| Crystal | Space group | Case | Theory | Remark | Result |
|---|---|---|---|---|---|
| adlayer of PhMe on Mo(110) | - | supercell area of 1.75 nm² | r²SCAN+rVV10//rev-vdW-DF2 | not checked against measurements | average adsorption energy per adsorbate at a coverage of 0.6 nm⁻² (negative if bound) -2.94 eV; average adsorption energy per adsorbate at a coverage of 1.1 nm⁻² (negative if bound) -2.92 eV; average adsorption energy per adsorbate at a coverage of 1.7 nm⁻² (negative if bound) -2.83 eV; average adsorption energy per adsorbate at a coverage of 2.3 nm⁻² (negative if bound) -2.69 eV |
| O-vacancy defect in a-In-Ga-Zn-O of metal composition In:Ga:Zn = 1:3:2 (atomic) | - | sample #3 (168 atoms), Fermi level at the CBM, relative to ½O2 | HISS | a learned potential made the glass; not checked against measurements | formation plus migration energy for long-range diffusion, from the lowest-energy site, charge state +2 5.23 eV |
| polar orthorhombic (Pca21) HfO2 with Co on 3.12% of the cation sites and compensating vacancies on 1.56% of the O sites | - | stress-free, one quasi-random Hf31CoO63 cell | r²SCAN+rVV10 | - | cell volume normalised by the number of cation sites 33.09 Å^3; average polar anion displacement relative to the fluorite structure 0.275 angstrom; net cell spin moment with initial moments aligned parallel 3 Bohr magnetons |
| α-Al2O3 | - | Sb-on-Al substitution (Sb_Al), μ_tot(q = -3) = 1 μB, μ_tot(q = -4) = 0 μB, q = -3 in a metastable atomic configuration | HISS | one charge is never the lowest (negative U); an unsure charge correction; the carrier changes its orbital on the way; such barriers missed their lab check, and real ones can be far lower | Eb,n (classical, CC diagram, q = -3 before capture) 0.00 eV; electron capture barrier from Marcus theory (initial charge state -3) 0.00 eV |
| O vacancy occupied by two H in amorphous In-Ga-Zn oxide with In:Ga:Zn = 5:1:6 | - | Fermi level at Ec, μ referenced to ½E[O2] and ½E[H2] | HISS | a learned potential made the glass; not checked against measurements | standard deviation of the formation energy over sites, charge state +2 0.67 eV |
| amorphous In-Ga mixed oxide with a molar In-to-Ga ratio of 1:5 | - | O atom (bonded to 1 In and 2 Ga; 2.64 Å from the defect) at an O vacancy holding one H (charge -1; as H on metal; the missing O was bonded to 3 Ga; nearest metals Ga at 2.1 Å, Ga at 2.2 Å, Ga at 2.3 Å, Ga at 3.1 Å and Ga at 3.7 Å) | LAK on r²SCAN geometries | such values missed their lab check; a learned potential made the glass; metals trap two of the electrons, and in HSE06 such forms are almost never as stable as charge +1; includes a lasting rearrangement of the glass | ¹⁷O quadrupole coupling constant (C_Q) 6.26 MHz |
| splitting of a free RuO2Cl2 molecule into neutral RuOCl2 and O fragments | - | - | r²SCAN-D4//ωB97X-D3(BJ) | not checked against measurements; a ground state's spin is unsure | bond strength (BDE, 0 K) 4.24 eV |
| hydrogen interstitial (H_i) in amorphous In-Zn oxide with In:Zn = 1:3 | - | sample #3 (153 atoms), Fermi level at the CBM, relative to ½H2 | HSE06 (relaxed in HSE06) | a learned potential made the glass; not checked against measurements | lowest defect formation energy over all sites, charge state +1 -1.64 eV; formation energy at the most stable site in charge state -1 (hydride only at charge -1) 0.91 eV |
| amorphous SiO2 slab terminated with OH at an areal density of 4.1 nm⁻² | - | etch step (*O)SiF3 + CH2F2(g) → *OCH2F + SiF4(g) (CH2F2 breaking the last Si-O back bond; once the site has reacted with 2 HF), Si site, reactant r(Si-F) = 1.56, 1.57, 1.57 Å and r(Si-O) = 1.60 Å, rupture of the 1.60 Å bond, A_cell = 1.45 nm² | HSE06-D3(BJ)//r²SCAN+rVV10 | r2SCAN+rVV10 missed its lab check on barriers; one patch of a glass that a learned potential made; one site of one small amorphous model; the surface is metastable, as it has a lower form | E(TS) − E(adsorbed reactants) 2.21 eV; TS energy relative to isolated reactants 1.93 eV; transition-state energy relative to the adsorbed products 2.08 eV; overall activation energy (maximum energy rise from any state to any later state, desorption included) 2.21 eV |
| dissociation of an isolated SeF6 molecule into SeF5 and F⁻ upon capture of a free electron | - | - | r²SCAN-D4//ωB97X-D3(BJ) | not checked against measurements | thermochemical threshold at 0 K 0.27 eV |
| interstitial H at the coincidence interface of Al3Sc(111) with Si-terminated 3C-SiC(111) | - | ground-state interstitial site, one solute per 1.16 nm² of interface, 4:13 surface-cell match, rotation angle 13.9°, SiC under 4.1% and 4.1% in-plane strain | DFT (r2SCAN) | not checked against measurements; an idealized interface, with no sites tried inside the SiC | solute segregation energy from a bulk interstitial position in Al3Sc (negative for binding) -0.96 eV |
| SiCl4 on the bare (110) surface of rutile TiO2 | - | not dissociated, surface concentration 0.87E14 cm-2 | RPA@PBEsol//r²SCAN+rVV10 | not checked against measurements; depends on the slab's thickness; at best metastable, as a reacted form is lower in r2SCAN+rVV10 | adsorption energy (negative if bound) -0.58 eV |
| the reaction Ru(CO)2* → Ru(CO)* + CO* on Ru/Si-terminated CsCl-type RuSi(110) | - | - | optB88-vdW//rev-vdW-DF2 | this method puts whole depositions too far uphill | reaction energy with each species adsorbed separately 0.41 eV |
| glassy InGaZnO4 | - | reaction Ga-O + H2 → Ga-H + H-O of one molecule with one Ga-O bond, min. found across such bonds | PBE0-D3(BJ) on r²SCAN+rVV10 geometries | the same calculation in r2SCAN+rVV10 missed its lab check on reaction energies; a learned potential made the glass; the search is unsure in glasses with a metal; reducing the cations instead may be far more favourable | reaction energy relative to the gas-phase molecule and the pristine glass (negative = exothermic) -0.27 eV |
| bare m-HfO2(-111) surface | - | ordered monolayer of the phosphonic acid C2H7O3P (R-PO(OH)2 → RPO3H* + H*, R = ethyl, H* on a surface anion), 4.58 molecules/nm², 2 per cell | BEEF-vdW on rev-vdW-DF2 geometries | this kind of calculation missed its lab check; such changes were mostly too negative; a proton has passed between the heads, so the equation gives their average form | ΔWF upon coating (vacuum-level offset, band bending not included) -1.24 eV |
| bare (111)-oriented iridium surface | - | surface Ir atom (bonded to 9 Ir, and to C of the adsorbate; 0.1 Å above the adsorbate-free surface's top heavy atom; one of 2 alike) beside the adsorbed product of the step CoCp(CO)2 → Co(C5H5)(CO)* + CO*, coverage 0.98 × 10¹⁴ cm⁻² | r²SCAN on r²SCAN+rVV10 geometries | the product may have lower forms | Bader charge on Ir in the ground state 0.02 e; Bader charge on Ir in the core-hole state, including the charge of the hole -0.14 e |
| amorphous In-Ga-Zn oxide (In:Ga:Zn = 1:1:2) | - | Zn atom (bonded to 4 O at 1.93 to 2.01 Å), defect-free, quenched sample 6 | DFT (r2SCAN) | such values missed their lab check; a learned potential made the glass | C_Q (e²qQ/h) of ⁶⁷Zn 23.3 MHz; ηQ 0.47 |
| gas-phase reaction Zn(acac)2(NH3) → Zn(acac)2 + NH3 | - | acac: acetylacetonato | a collision-limit estimate on r²SCAN-D4//PBE0-D3(BJ) | not checked against measurements | log10(k∞,max/s⁻¹) at 200 °C 11.9; log10(k∞,max/s⁻¹) at 300 °C 12.6; log10(k∞,max/s⁻¹) at 400 °C 13.1 |
| hydrogen interstitial (H_i) in amorphous Ga-Zn oxide with Ga:Zn = 1:2 | - | sample #2 (156 atoms), Fermi level at the CBM, relative to ½H2 | DFT (r2SCAN) | a learned potential made the glass; the activation energy is too high, to judge by measurements | formation plus migration energy for long-range diffusion, from the lowest-energy site, charge state +1 0.29 eV |
| [Al(HO2)3(H2O)3] species in an aqueous medium | - | octahedral, singlet, ligand bound by 3 O, protonated at O ×3; ligand, in any protonation state: peroxide | B3LYP-D4/C-PCM with no outer waters | - | highest vibrational wavenumber in the harmonic approximation 3793 cm^-1 |
| Ru | #194 | randomly placed interstitial C atoms, 3.1 defects per 100 lattice sites | DFT-PBEsol | - | ρ_calc 12.5 g/cm^3; volume dilatation referred to a perfect lattice of as many sites (uncertain by no less than 0.5 percentage points) 1.8 % |
| the aqueous cleavage of the Si-N bond of Si(NH2)2(OH)-NHSiH3 (a cluster model of silicon nitride) by H3PO4 | - | 3 further explicit waters, etchant at 1 mol/L, associative path | ωB97M-V/SMD//B3LYP-D4 | this method missed its lab check; the change with temperature is unreliable; probably overstates the barrier, as another protonated group would leave first; ωB97M-V's Si-N barriers are far below those from measured etch rates | Gibbs free energy barrier at 80 °C (largest rise from the reactants or any preceding minimum, including off-path minima) 57.0 kJ mol⁻¹; log10 of the per-bond transition state theory rate in s⁻¹ at 80 °C in 1 M etchant 4.4; Gibbs free energy barrier at 160 °C (largest rise from the reactants or any preceding minimum, including off-path minima) 59.0 kJ mol⁻¹; log10 of the per-bond transition state theory rate in s⁻¹ at 160 °C in 1 M etchant 5.8 |
| CH3C(CH)O adsorbed on Rh(111) | - | - | rev-vdW-DF2 | this method missed its lab check | ΔEf (vs. CH4(g), H2O(g), H2(g)) 2.42 eV |
| AlMe2Cl adsorbed on bare cubic TaN(100), distorted | - | not dissociated, surface concentration 0.65E14 cm-2 | r²SCAN+rVV10 | the thin slab distorts; the surface is metastable, as it has a lower form | Q_Bader(adsorbate), net 0.09 e; work function shift upon adsorption 0.08 eV |